| Crystal | System | Theory | Remark | Result |
|---|---|---|---|---|
| gas-phase reaction P(tBu)3 → P(tBu)2 + tBu | - | a collision-limit estimate on PBE0-D3(BJ) | not checked against measurements | log10 of an upper bound on the high-pressure rate constant in s⁻¹ (200 °C) -0.6; log10 of an upper bound on the high-pressure rate constant in s⁻¹ (300 °C) 3.3; log10 of an upper bound on the high-pressure rate constant in s⁻¹ (400 °C) 6.0 |
| gas-phase reaction InMe2(acac) → InMe(acac) + Me | acac: acetylacetonato | a collision-limit estimate on ωB97M(2)//PBE0-D3(BJ) | not checked against measurements | log10 of an upper bound on the high-pressure rate constant in s⁻¹ (200 °C) -12.6; log10 of an upper bound on the high-pressure rate constant in s⁻¹ (300 °C) -7.1; log10 of an upper bound on the high-pressure rate constant in s⁻¹ (400 °C) -3.3 |
| the gas-phase reaction MoCp(allyl)(CO)2 → MoCp(CO)2 + allyl | - | a collision-limit estimate on CCSD(T)//PBE0-D3(BJ) | not checked against measurements; a ground state's spin is unsure; the program warned about an electronic state | log10 of an upper bound on the high-pressure rate constant in s⁻¹ (200 °C) -18.5; log10 of an upper bound on the high-pressure rate constant in s⁻¹ (300 °C) -11.7; log10 of an upper bound on the high-pressure rate constant in s⁻¹ (400 °C) -6.9 |
| gas-phase reaction CF3Cl → CF2Cl + F | - | a collision-limit estimate on ωB97M(2)//PBE0-D3(BJ) | not checked against measurements | log10 of an upper bound on the high-pressure rate constant in s⁻¹ (200 °C) -38.0; log10 of an upper bound on the high-pressure rate constant in s⁻¹ (300 °C) -28.2; log10 of an upper bound on the high-pressure rate constant in s⁻¹ (400 °C) -21.3 |
| the gas-phase reaction AsH → As + H | - | a collision-limit estimate on ωB97M(2)//PBE0-D3(BJ) | not checked against measurements | log10 of an upper bound on the high-pressure rate constant in s⁻¹ (200 °C) -15.0; log10 of an upper bound on the high-pressure rate constant in s⁻¹ (300 °C) -9.8; log10 of an upper bound on the high-pressure rate constant in s⁻¹ (400 °C) -6.1 |
| gas-phase reaction Ti(SiH3)Cl3 → TiCl3 + SiH3 | - | a collision-limit estimate on CCSD(T)//PBE0-D3(BJ) | not checked against measurements | log10 of an upper bound on the high-pressure rate constant in s⁻¹ (200 °C) -1.0; log10 of an upper bound on the high-pressure rate constant in s⁻¹ (300 °C) 2.3; log10 of an upper bound on the high-pressure rate constant in s⁻¹ (400 °C) 4.6 |
| the gas-phase reaction GeHEt3 → GeHEt2 + Et | - | a collision-limit estimate on PBE0-D3(BJ) | not checked against measurements | log10 of an upper bound on the high-pressure rate constant in s⁻¹ (200 °C) -13.1; log10 of an upper bound on the high-pressure rate constant in s⁻¹ (300 °C) -7.2; log10 of an upper bound on the high-pressure rate constant in s⁻¹ (400 °C) -3.1 |
| gas-phase reaction Fe(mmp)2 → Fe(mmp) + mmp | mmp: 1-methoxy-2-methyl-2-propoxo | a collision-limit estimate on r²SCAN-D4//PBE0-D3(BJ) | not checked against measurements | log10 of an upper bound on the high-pressure rate constant in s⁻¹ (200 °C) -26.2; log10 of an upper bound on the high-pressure rate constant in s⁻¹ (300 °C) -18.0; log10 of an upper bound on the high-pressure rate constant in s⁻¹ (400 °C) -12.2 |
| the gas-phase reaction In(iPr-amd)3 → In(iPr-amd)2 + iPr-amd | iPr-amd: N,N'-diisopropylacetamidinato | a collision-limit estimate on ωB97M-V//PBE0-D3(BJ) | not checked against measurements | log10 of an upper bound on the high-pressure rate constant in s⁻¹ (200 °C) -16.9; log10 of an upper bound on the high-pressure rate constant in s⁻¹ (300 °C) -10.1; log10 of an upper bound on the high-pressure rate constant in s⁻¹ (400 °C) -5.3 |
| the gas-phase reaction InMe → In + Me | - | a collision-limit estimate on r²SCAN-D4//PBE0-D3(BJ) | not checked against measurements; spin-orbit coupling is treated only roughly | log10 of an upper bound on the high-pressure rate constant in s⁻¹ (200 °C) -6.3; log10 of an upper bound on the high-pressure rate constant in s⁻¹ (300 °C) -2.4; log10 of an upper bound on the high-pressure rate constant in s⁻¹ (400 °C) 0.2 |
| gas-phase reaction SiMe3(OMe) → SiMe2(OMe) + Me | - | a collision-limit estimate on ωB97M-V//PBE0-D3(BJ) | not checked against measurements | log10 of an upper bound on the high-pressure rate constant in s⁻¹ (200 °C) -25.1; log10 of an upper bound on the high-pressure rate constant in s⁻¹ (300 °C) -17.4; log10 of an upper bound on the high-pressure rate constant in s⁻¹ (400 °C) -12.1 |
| the gas-phase reaction Sn(NEt2)2 → Sn(NEt2) + NEt2 | - | a collision-limit estimate on PBE0-D3(BJ) | not checked against measurements | log10 of an upper bound on the high-pressure rate constant in s⁻¹ (200 °C) -5.1; log10 of an upper bound on the high-pressure rate constant in s⁻¹ (300 °C) -0.7; log10 of an upper bound on the high-pressure rate constant in s⁻¹ (400 °C) 2.4 |
| gas-phase reaction Si(NHiPr)(NMe2)3 → Si(NMe2)3 + NHiPr | - | a collision-limit estimate on ωB97M(2)//PBE0-D3(BJ) | not checked against measurements | log10 of an upper bound on the high-pressure rate constant in s⁻¹ (200 °C) -28.1; log10 of an upper bound on the high-pressure rate constant in s⁻¹ (300 °C) -19.4; log10 of an upper bound on the high-pressure rate constant in s⁻¹ (400 °C) -13.3 |
| gas-phase reaction InMeF2 → InF2 + Me | - | a collision-limit estimate on PBE0-D3(BJ) | not checked against measurements | log10 of an upper bound on the high-pressure rate constant in s⁻¹ (200 °C) -10.3; log10 of an upper bound on the high-pressure rate constant in s⁻¹ (300 °C) -5.3; log10 of an upper bound on the high-pressure rate constant in s⁻¹ (400 °C) -1.8 |
| gas-phase reaction SbH2(OiPr) → SbH2 + OiPr | - | a collision-limit estimate on ωB97M-V//PBE0-D3(BJ) | not checked against measurements | log10 of an upper bound on the high-pressure rate constant in s⁻¹ (200 °C) -11.3; log10 of an upper bound on the high-pressure rate constant in s⁻¹ (300 °C) -6.1; log10 of an upper bound on the high-pressure rate constant in s⁻¹ (400 °C) -2.5 |
| gas-phase reaction NbF5(PH3) → NbF5 + PH3 | - | a collision-limit estimate on CCSD(T)//PBE0-D3(BJ) | not checked against measurements | log10 of an upper bound on the high-pressure rate constant in s⁻¹ (200 °C) 11.7; log10 of an upper bound on the high-pressure rate constant in s⁻¹ (300 °C) 12.6 |
| the gas-phase reaction SiF3I → SiF3 + I | - | a collision-limit estimate on CCSD(T)//PBE0-D3(BJ) | not checked against measurements | log10 of an upper bound on the high-pressure rate constant in s⁻¹ (200 °C) -19.5; log10 of an upper bound on the high-pressure rate constant in s⁻¹ (300 °C) -13.2; log10 of an upper bound on the high-pressure rate constant in s⁻¹ (400 °C) -8.8 |